Calculated properties

CsRbLi4BiSb (Pmm2) was studied in GGA-PBEsol (remark: without LO-TO splitting), where its highest zone-center phonon frequency equals 386 cm⁻¹.
MgY3C (Pm-3m) (ε = +3% along [110], all other strain components zero) was studied in GGA-PBEsol (remark: without LO-TO splitting), where its highest zone-center phonon frequency equals 277 cm⁻¹.
Within HSE, RuAgZn2 (P4/mmm) (remark: without LO-TO splitting) is found to have a highest zone-center phonon frequency of 227 cm⁻¹.
V4Cr (R-3m) (+2.25% shear, axes [11-20] and [0001]) was studied in GGA-PBEsol (remark: without LO-TO splitting), where its highest zone-center phonon frequency equals 281 cm⁻¹.